{"formula": "tetragonal perovskite TiSnO₃", "case": "(100) surface plane", "xc": "r2SCAN+U+rVV10", "E_surf [J/m2]": 0.90}
{"formula": "HfZn2Al", "sg": "P4/mmm", "case": "(101) surface", "xc": "r2SCAN", "E_surf [J/m2]": 1.98}
{"formula": "V₅Ge₃B", "sg": "P6₃/mcm", "case": "(101̄0) surface plane", "xc": "r2SCAN", "E_surf [J/m2]": 2.06}
{"formula": "Ac2S3", "sg": "Pnma", "case": "(101) surface", "xc": "r2SCAN", "E_surf [J/m2]": 0.67}
{"formula": "Sr₂Hf₃S₈", "sg": "C2/m", "case": "(311̄) surface plane", "xc": "r2SCAN", "E_surf [J/m2]": 0.46}
{"formula": "Na₃MoCl₆ (sodium hexachloromolybdate(III))", "sg": "P3̄1c", "case": "(101̄1) surface plane", "xc": "r2SCAN+U+rVV10", "E_surf [J/m2]": 0.32}
{"formula": "Ti3CoN", "sg": "Cmcm", "case": "(011) surface", "xc": "r2SCAN", "E_surf [J/m2]": 2.30}
{"formula": "HfZr₄N", "sg": "C2/c", "case": "(110) surface plane", "xc": "r2SCAN", "E_surf [J/m2]": 1.91}
{"formula": "chalcopyrite silver indium sulfide", "case": "(211) surface plane", "xc": "r2SCAN+rVV10", "E_surf [J/m2]": 0.68}
{"formula": "Bi₃Se₂", "sg": "R3̄m", "case": "(0001) surface plane", "xc": "r2SCAN+rVV10", "E_surf [J/m2]": 0.33}
{"formula": "antiperovskite Ca₃SbN", "case": "(100) surface plane", "xc": "r2SCAN", "remark": "may be polar", "E_surf [J/m2]": 1.04}
{"formula": "Sr₂Zn₅Si₃", "sg": "P4mm", "case": "(104) surface plane", "xc": "r2SCAN", "E_surf [J/m2]": 0.99}
{"formula": "Hg₂CdS₃", "sg": "Cc", "case": "(010) surface plane", "xc": "r2SCAN+rVV10", "E_surf [J/m2]": 0.42}
{"formula": "ScNiP", "sg": "Pnma", "case": "(112) surface, no spin", "xc": "r2SCAN", "E_surf [J/m2]": 1.72}
{"formula": "Cd3Zn12RuSe16", "sg": "I-42m", "case": "(110) surface", "xc": "r2SCAN", "E_surf [J/m2]": 0.68}
{"formula": "Rb₂Ti₂O₅ (rubidium dititanate)", "sg": "C2/m", "case": "(111) surface plane", "xc": "r2SCAN", "E_surf [J/m2]": 0.49}